DFT results

Crystal & Case & Theory & Remark & Result \\
\hline
NiAl (110) surface, bare before adsorption, with 13.0 × 10¹⁴ O atoms/cm² adsorbed & 0.92 nm² cell & r2SCAN+rVV10 & a rebuilt layer, which a real surface needn't reach; from a provisional projection; r2SCAN+rVV10's magnetism here may be an artefact & avg. ICOHP (Al–Ni back bonds, intact), before modification, surface Al binding 1 added O -1.40 eV; back-bond strength as mean ICOHP after modification, intact Al–Ni bonds of surface Al bonded to 1 added O -1.65 eV \\
bare Ni(111) following chlorine adsorption, 6.4 × 10¹⁴ cm⁻² Cl added & 0.62 nm² cell & r2SCAN+rVV10 & from a provisional projection & pre-modification mean ICOHP of the Ni-Ni back bonds that survive, at surface Ni that becomes bonded to 1 added Cl -1.09 eV; post-modification mean ICOHP of surviving Ni-Ni back bonds at surface Ni bonded to 1 added Cl -1.02 eV \\